Relaxed structures from a DFT study of Mg on Si's site at the perfect screw dislocation in Si (Fd-3m)

They can include metastable forms and reference structures, such as a clean host or a free molecule. Learned potentials proposed many of the starting structures, and made any amorphous part.

The defect in the dipole's cell (MgSi575, charge -2), relaxed in r2SCAN:
576
Lattice="20.3435 -18.8596 1.9249 19.8426 18.8596 -1.9245 0 0 15.3992" pbc="T T T"
Si 28.892 9.82 -0.965
Si 13.284 8.966 -0.683
Si 26.658 9.08 -0.748
Si 24.426 5.967 -0.566
Si 13.28 6.611 -0.62
Si 15.504 9.774 -0.55
Si 24.413 13.009 -0.581
Si 17.765 5.878 -0.46
Si 19.983 6.686 -0.454
Si 19.974 9.042 -0.497
Si 22.195 9.848 -0.544
Si 15.502 12.132 -0.519
Si 22.189 12.206 -0.491
Si 17.722 12.934 -0.447
Si 17.793 3.524 -0.319
Si 17.7 15.29 -0.317
Si 19.911 16.107 -0.295
Si 15.736 0.365 -0.021
Si 22.301 0.411 -0.041
Si 39.058 0.387 0.006
Si 19.848 18.459 -0.047
Si 13.572 -0.453 0.055
Si 5.594 0.443 0.082
Si 28.821 0.562 0.125
Si 24.658 -3.48 0.428
Si 13.507 -2.811 0.365
Si 5.483 2.787 0.362
Si 34.515 3.472 0.378
Si 32.294 2.654 0.498
Si 11.322 -3.699 0.646
Si 26.867 -2.648 0.603
Si 7.715 3.51 0.613
Si 11.308 -6.017 0.718
Si 7.71 5.885 0.712
Si 30.024 6.68 0.836
Si 29.146 -9.035 0.933
Si 29.141 -6.67 0.867
Si 30.026 9.035 0.911
Si 9.056 -6.683 1.038
Si 9.926 9.015 0.983
Si 27.773 6.01 1.143
Si 9.926 6.652 1.059
Si 31.358 -5.902 1.188
Si 27.764 3.695 1.189
Si 12.161 9.764 1.197
Si 25.547 9.848 1.229
Si 31.343 -3.527 1.281
Si 25.546 12.212 1.294
Si 6.764 -2.663 1.376
Si 12.205 2.677 1.356
Si 14.411 5.845 1.35
Si 16.633 6.647 1.44
Si 23.323 6.713 1.394
Si 16.626 9.003 1.39
Si 23.316 9.068 1.365
Si 18.847 9.808 1.429
Si 14.378 12.915 1.394
Si 4.545 -3.487 1.496
Si 33.575 -2.803 1.528
Si 25.548 2.878 1.456
Si 14.426 3.487 1.497
Si 21.105 5.906 1.476
Si 18.838 12.163 1.472
Si 21.057 12.969 1.459
Si 10.285 -0.549 1.608
Si 18.919 2.738 1.638
Si 21.13 3.55 1.61
Si 21.029 15.323 1.6
Si 33.465 -0.458 1.795
Si 25.536 0.589 1.789
Si 23.405 -0.341 1.929
Si 2.196 0.417 1.905
Si 12.405 0.353 1.888
Si 18.992 0.387 1.912
Si 35.689 0.357 1.901
Si 16.786 -0.427 1.961
Si 6.674 -0.339 2.029
Si 19.152 -16.121 2.178
Si 21.364 -15.305 2.202
Si 21.318 -3.516 2.235
Si 16.839 -2.78 2.196
Si 21.346 -12.949 2.335
Si 19.099 -6.689 2.346
Si 14.626 -3.586 2.295
Si 23.538 -2.691 2.305
Si 35.643 2.702 2.256
Si 4.357 3.577 2.288
Si 16.881 -12.216 2.371
Si 23.565 -12.143 2.414
Si 16.879 -9.856 2.424
Si 19.101 -9.048 2.386
Si 14.636 -5.94 2.423
Si 21.319 -5.877 2.364
Si 14.658 -13.021 2.457
Si 23.567 -9.785 2.451
Si 25.794 -6.615 2.535
Si 10.155 -2.773 2.514
Si 29.018 0.592 2.514
Si 31.158 3.514 2.537
Si 12.417 -9.084 2.618
Si 25.788 -8.973 2.591
Si 12.42 -6.737 2.629
Si 28.025 -5.832 2.722
Si 28.011 -3.457 2.682
Si 8.812 2.868 2.66
Si 31.168 5.869 2.69
Si 8.709 0.562 2.934
Si 28.893 9.826 2.892
Si 7.935 -5.867 3.03
Si 28.928 2.844 3.006
Si 32.505 -6.743 3.114
Si 11.06 5.848 3.05
Si 26.662 6.704 3.134
Si 26.664 9.064 3.131
Si 7.947 -3.499 3.152
Si 30.247 -2.78 3.23
Si 11.061 3.482 3.189
Si 13.284 6.635 3.234
Si 13.278 8.997 3.17
Si 24.436 5.929 3.317
Si 15.504 9.782 3.299
Si 22.192 9.84 3.306
Si 15.498 12.139 3.33
Si 24.41 12.998 3.258
Si 34.71 -3.588 3.444
Si 24.458 3.576 3.432
Si 17.757 5.87 3.387
Si 19.978 6.677 3.393
Si 19.971 9.034 3.351
Si 22.187 12.197 3.358
Si 17.717 12.942 3.404
Si 36.922 -2.785 3.547
Si 3.396 -2.718 3.478
Si 15.566 2.699 3.478
Si 17.782 3.514 3.526
Si 17.693 15.299 3.535
Si 22.248 2.77 3.555
Si 19.905 16.109 3.558
Mg 26.964 -0.417 3.714
Si 3.241 -0.378 3.819
Si 36.869 -0.431 3.776
Si 32.511 0.348 3.849
Si 15.607 0.357 3.835
Si 22.31 0.421 3.835
Si 39.076 0.385 3.831
Si 19.831 18.459 3.824
Si 13.382 -0.459 3.936
Si 20.118 -0.396 3.861
Si 5.405 0.439 3.9
Si 22.491 -16.092 4.101
Si 18.02 -15.348 4.135
Si 17.963 -3.563 4.135
Si 20.175 -2.747 4.121
Si 30.383 -0.546 4.056
Si 13.493 -2.803 4.213
Si 5.47 2.797 4.213
Si 34.505 3.484 4.242
Si 18.001 -12.992 4.276
Si 24.686 -12.929 4.341
Si 20.22 -12.185 4.269
Si 20.216 -9.829 4.314
Si 15.762 -6.719 4.336
Si 22.432 -6.672 4.314
Si 17.979 -5.917 4.265
Si 24.67 -3.51 4.306
Si 13.549 -12.226 4.427
Si 15.762 -9.075 4.366
Si 22.436 -9.027 4.362
Si 24.649 -5.863 4.419
Si 32.282 2.676 4.372
Si 26.91 -12.147 4.515
Si 13.546 -9.878 4.497
Si 26.912 -9.791 4.532
Si 11.26 -3.526 4.46
Si 7.655 3.685 4.5
Si 11.266 -5.901 4.554
Si 26.907 -2.843 4.612
Si 7.67 6.004 4.577
Si 29.145 -6.678 4.714
Si 30.01 6.642 4.676
Si 29.143 -9.037 4.777
Si 9.93 9.025 4.835
Si 30.013 9.006 4.757
Si 9.05 -6.67 4.897
Si 9.923 6.667 4.902
Si 31.401 -6.016 5.028
Si 27.798 5.839 5.001
Si 31.418 -3.696 5.092
Si 27.797 3.448 5.066
Si 12.161 9.776 5.074
Si 25.532 9.867 5.075
Si 25.532 12.221 5.147
Si 6.772 -2.695 5.197
Si 12.214 2.648 5.233
Si 14.409 5.832 5.198
Si 23.316 6.708 5.247
Si 16.626 9.001 5.238
Si 23.312 9.064 5.216
Si 4.551 -3.505 5.334
Si 25.562 2.716 5.347
Si 21.097 5.906 5.328
Si 16.631 6.641 5.29
Si 18.849 9.807 5.277
Si 18.843 12.165 5.318
Si 14.385 12.915 5.254
Si 21.063 12.974 5.307
Si 33.601 -2.812 5.379
Si 14.434 3.47 5.35
Si 21.039 15.331 5.446
Si 8.689 0.531 5.455
Si 18.908 2.737 5.485
Si 21.12 3.55 5.457
Si 33.67 -0.454 5.684
Si 6.57 -0.372 5.734
Si 18.973 0.384 5.734
Si 25.599 0.36 5.725
Si 16.782 -0.433 5.762
Si 23.409 -0.385 5.806
Si 2.195 0.415 5.803
Si 35.833 0.361 5.766
Si 12.301 0.323 5.882
Si 19.157 -16.125 6.022
Si 21.37 -15.316 6.048
Si 16.829 -2.784 6.034
Si 14.618 -3.595 6.139
Si 21.288 -3.537 6.084
Si 23.5 -2.729 6.149
Si 35.667 2.701 6.098
Si 4.353 3.572 6.144
Si 21.349 -12.961 6.183
Si 16.878 -12.215 6.225
Si 19.096 -9.054 6.239
Si 19.091 -6.698 6.201
Si 21.308 -5.893 6.214
Si 14.656 -13.018 6.318
Si 23.568 -12.16 6.265
Si 16.875 -9.857 6.278
Si 23.562 -9.806 6.3
Si 14.631 -5.95 6.264
Si 12.403 -9.093 6.441
Si 25.788 -9.026 6.438
Si 12.407 -6.735 6.431
Si 25.785 -6.668 6.382
Si 8.82 2.754 6.366
Si 31.11 3.472 6.414
Si 28.04 -3.63 6.53
Si 10.164 -2.884 6.506
Si 31.127 5.842 6.542
Si 28.032 -5.959 6.625
Si 30.327 -0.577 6.61
Si 28.888 9.811 6.735
Si 10.266 -0.578 6.783
Si 7.918 -5.864 6.888
Si 30.265 -2.889 6.937
Si 11.041 5.845 6.894
Si 26.654 6.703 6.929
Si 26.657 9.056 6.949
Si 32.507 -6.73 7.008
Si 7.916 -3.499 7.03
Si 28.897 2.733 7.032
Si 11.029 3.477 7.01
Si 13.284 8.964 7.016
Si 13.279 6.609 7.079
Si 15.504 9.773 7.149
Si 24.412 13.009 7.117
Si 17.763 5.876 7.239
Si 24.436 5.914 7.158
Si 19.981 6.684 7.245
Si 19.973 9.04 7.203
Si 22.194 9.846 7.156
Si 15.505 12.131 7.181
Si 22.188 12.204 7.209
Si 34.715 -3.591 7.301
Si 3.415 -2.72 7.32
Si 15.58 2.706 7.337
Si 24.46 3.555 7.262
Si 17.723 12.935 7.253
Si 36.924 -2.783 7.409
Si 22.241 2.757 7.395
Si 17.791 3.521 7.38
Si 17.704 15.29 7.384
Si 19.913 16.109 7.404
Si 32.372 0.312 7.537
Si 3.37 -0.376 7.677
Si 20.05 -0.406 7.709
Si 26.629 -0.402 7.733
Si 36.882 -0.433 7.675
Si 15.735 0.364 7.675
Si 22.244 0.403 7.663
Si 39.067 0.388 7.705
Si 19.854 18.46 7.652
Si 13.57 -0.454 7.752
Si 5.595 0.441 7.782
Si 22.484 -16.092 7.961
Si 18.034 -15.339 7.98
Si 17.94 -3.567 7.985
Si 20.149 -2.757 7.968
Si 28.753 0.515 7.958
Si 18.01 -12.985 8.123
Si 20.228 -12.18 8.116
Si 17.962 -5.924 8.115
Si 24.646 -3.516 8.127
Si 13.505 -2.813 8.063
Si 5.483 2.785 8.062
Si 34.514 3.466 8.078
Si 24.687 -12.933 8.202
Si 20.221 -9.825 8.162
Si 15.747 -9.084 8.216
Si 22.442 -9.022 8.209
Si 15.743 -6.727 8.188
Si 22.437 -6.666 8.163
Si 32.295 2.639 8.19
Si 13.517 -12.235 8.28
Si 13.519 -9.87 8.345
Si 24.661 -5.873 8.266
Si 11.32 -3.703 8.345
Si 26.871 -2.718 8.295
Si 7.715 3.505 8.314
Si 26.903 -12.136 8.416
Si 26.909 -9.788 8.414
Si 11.305 -6.022 8.417
Si 7.711 5.879 8.415
Si 30.01 6.665 8.532
Si 29.164 -6.727 8.596
Si 30.018 9.025 8.612
Si 29.155 -9.075 8.655
Si 9.053 -6.69 8.738
Si 9.932 8.994 8.701
Si 27.759 5.991 8.847
Si 9.93 6.636 8.769
Si 31.369 -5.914 8.892
Si 27.745 3.67 8.904
Si 12.164 9.756 8.9
Si 25.545 9.846 8.921
Si 31.365 -3.536 8.972
Si 25.545 12.211 8.99
Si 6.763 -2.664 9.076
Si 12.203 2.676 9.056
Si 14.409 5.843 9.05
Si 16.631 6.646 9.139
Si 23.321 6.709 9.09
Si 16.625 9.002 9.09
Si 23.316 9.067 9.063
Si 18.846 9.808 9.128
Si 14.383 12.912 9.096
Si 4.544 -3.487 9.196
Si 33.591 -2.805 9.228
Si 25.56 2.778 9.204
Si 14.424 3.485 9.197
Si 21.103 5.903 9.177
Si 18.839 12.164 9.172
Si 21.055 12.974 9.157
Si 10.285 -0.55 9.305
Si 18.915 2.736 9.339
Si 21.129 3.545 9.307
Si 21.029 15.326 9.3
Si 33.476 -0.457 9.483
Si 23.331 -0.385 9.632
Si 2.2 0.418 9.606
Si 12.404 0.352 9.587
Si 18.966 0.386 9.622
Si 25.503 0.419 9.568
Si 35.701 0.358 9.595
Si 16.766 -0.431 9.667
Si 6.674 -0.34 9.729
Si 19.155 -16.12 9.876
Si 21.365 -15.305 9.901
Si 21.278 -3.54 9.926
Si 16.829 -2.785 9.896
Si 21.346 -12.95 10.035
Si 19.087 -6.701 10.047
Si 14.618 -3.59 9.996
Si 23.489 -2.726 9.981
Si 35.653 2.703 9.952
Si 4.358 3.577 9.988
Si 16.875 -12.222 10.071
Si 23.564 -12.147 10.114
Si 16.872 -9.863 10.124
Si 19.094 -9.057 10.086
Si 14.629 -5.945 10.124
Si 21.306 -5.895 10.062
Si 14.651 -13.029 10.156
Si 23.565 -9.79 10.151
Si 25.792 -6.634 10.235
Si 10.156 -2.774 10.212
Si 31.152 3.478 10.233
Si 12.41 -9.093 10.318
Si 25.787 -8.988 10.294
Si 12.414 -6.744 10.329
Si 28.037 -3.507 10.327
Si 28.032 -5.875 10.434
Si 8.812 2.865 10.361
Si 31.149 5.844 10.382
Si 28.798 0.549 10.482
Si 8.71 0.559 10.635
Si 28.891 9.829 10.59
Si 7.934 -5.868 10.729
Si 28.904 2.859 10.744
Si 32.513 -6.751 10.816
Si 11.063 5.838 10.757
Si 26.657 6.721 10.828
Si 26.66 9.075 10.826
Si 7.947 -3.499 10.852
Si 30.259 -2.791 10.914
Si 11.062 3.474 10.893
Si 13.285 6.631 10.937
Si 13.279 8.994 10.873
Si 24.435 5.932 11.009
Si 19.971 9.035 11.05
Si 15.505 9.78 11
Si 22.189 9.851 10.998
Si 15.499 12.136 11.032
Si 24.41 12.999 10.955
Si 34.714 -3.591 11.148
Si 24.454 3.574 11.128
Si 17.755 5.871 11.087
Si 19.976 6.677 11.091
Si 22.185 12.205 11.054
Si 17.717 12.942 11.105
Si 36.926 -2.784 11.248
Si 3.396 -2.717 11.178
Si 15.564 2.698 11.179
Si 17.78 3.515 11.226
Si 17.693 15.298 11.238
Si 22.243 2.767 11.256
Si 19.904 16.11 11.26
Si 26.771 -0.337 11.429
Si 3.242 -0.377 11.521
Si 36.874 -0.43 11.473
Si 15.596 0.356 11.54
Si 22.289 0.417 11.543
Si 32.513 0.355 11.529
Si 39.08 0.387 11.529
Si 19.829 18.46 11.526
Si 13.374 -0.46 11.638
Si 20.098 -0.4 11.568
Si 5.406 0.439 11.601
Si 22.492 -16.092 11.801
Si 18.027 -15.344 11.833
Si 17.953 -3.567 11.836
Si 20.163 -2.752 11.82
Si 30.398 -0.563 11.781
Si 13.492 -2.804 11.915
Si 5.47 2.797 11.914
Si 34.52 3.488 11.938
Si 18.005 -12.987 11.974
Si 24.686 -12.929 12.042
Si 20.225 -12.178 11.969
Si 20.221 -9.82 12.013
Si 15.755 -6.726 12.036
Si 22.441 -6.654 12.013
Si 17.973 -5.922 11.965
Si 24.642 -3.482 11.97
Si 13.535 -12.243 12.127
Si 15.756 -9.083 12.065
Si 22.443 -9.014 12.061
Si 24.665 -5.847 12.115
Si 26.863 -2.661 12.107
Si 32.3 2.681 12.068
Si 26.91 -12.151 12.217
Si 13.537 -9.889 12.197
Si 26.912 -9.796 12.236
Si 11.26 -3.526 12.16
Si 7.656 3.684 12.201
Si 11.265 -5.9 12.254
Si 7.67 6.003 12.278
Si 29.145 -6.684 12.424
Si 30.02 6.656 12.373
Si 29.141 -9.045 12.487
Si 9.93 9.021 12.538
Si 30.02 9.018 12.454
Si 9.05 -6.668 12.596
Si 9.924 6.664 12.605
Si 31.402 -6.024 12.726
Si 27.798 5.9 12.703
Si 31.41 -3.705 12.795
Si 27.802 3.532 12.773
Si 12.16 9.775 12.775
Si 25.531 9.876 12.773
Si 25.532 12.227 12.845
Si 6.773 -2.695 12.896
Si 12.216 2.645 12.935
Si 14.41 5.832 12.9
Si 23.307 6.733 12.927
Si 16.627 9.002 12.939
Si 23.307 9.083 12.905
Si 4.552 -3.504 13.033
Si 21.096 5.909 13.025
Si 16.632 6.643 12.991
Si 18.85 9.808 12.976
Si 18.843 12.165 13.018
Si 14.381 12.913 12.953
Si 21.063 12.976 13.006
Si 33.596 -2.812 13.076
Si 25.577 2.793 13.055
Si 14.434 3.47 13.052
Si 21.039 15.332 13.146
Si 8.69 0.531 13.157
Si 18.907 2.739 13.184
Si 21.119 3.551 13.16
Si 33.664 -0.452 13.377
Si 6.57 -0.372 13.434
Si 18.967 0.387 13.439
Si 25.696 0.446 13.362
Si 16.778 -0.432 13.464
Si 23.468 -0.363 13.472
Si 2.194 0.415 13.504
Si 35.83 0.361 13.458
Si 12.299 0.322 13.585
Si 19.161 -16.123 13.721
Si 21.373 -15.312 13.748
Si 16.831 -2.782 13.738
Si 14.62 -3.592 13.841
Si 21.296 -3.52 13.78
Si 23.512 -2.705 13.84
Si 35.671 2.702 13.798
Si 4.354 3.576 13.844
Si 21.352 -12.955 13.883
Si 16.882 -12.209 13.923
Si 19.101 -9.046 13.938
Si 19.097 -6.689 13.899
Si 21.316 -5.878 13.914
Si 14.661 -13.013 14.016
Si 23.571 -12.151 13.964
Si 16.879 -9.851 13.977
Si 23.567 -9.793 14
Si 14.633 -5.946 13.964
Si 12.407 -9.086 14.14
Si 25.793 -9.01 14.136
Si 12.409 -6.729 14.131
Si 25.789 -6.645 14.08
Si 8.821 2.754 14.067
Si 31.136 3.496 14.105
Si 27.999 -3.483 14.165
Si 10.165 -2.882 14.206
Si 31.142 5.861 14.24
Si 28.012 -5.856 14.277
Si 30.387 -0.582 14.265
Si 10.265 -0.577 14.487
Si 7.919 -5.861 14.587
Si 30.256 -2.876 14.632
Si 11.042 5.844 14.594
Si 26.655 6.735 14.636
Si 32.502 -6.731 14.712
Si 7.917 -3.497 14.73
Si 28.921 2.79 14.696
Si 11.03 3.477 14.711
Si 24.436 3.631 14.946
Si 34.704 -3.593 15.003
Si 3.415 -2.72 15.02
Si 15.583 2.707 15.037
Si 36.916 -2.784 15.109
Si 22.245 2.768 15.097
Si 32.389 0.326 15.243
Si 3.37 -0.376 15.378
Si 20.09 -0.394 15.392
Si 36.869 -0.434 15.376
Si 26.672 -0.322 15.403
Si 22.485 -16.091 15.662
Si 18.037 -15.337 15.68
Si 17.959 -3.557 15.686
Si 20.173 -2.744 15.674
Si 18.013 -12.982 15.822
Si 20.231 -12.174 15.815
Si 17.971 -5.914 15.814
Si 24.688 -12.928 15.901
Si 20.227 -9.817 15.862
Si 15.755 -9.075 15.916
Si 22.447 -9.009 15.909
Si 15.752 -6.718 15.887
Si 22.445 -6.65 15.862
Si 13.529 -12.221 15.979
Si 13.528 -9.858 16.044
Si 24.667 -5.844 15.963
Si 26.904 -12.127 16.113
Si 26.909 -9.776 16.11
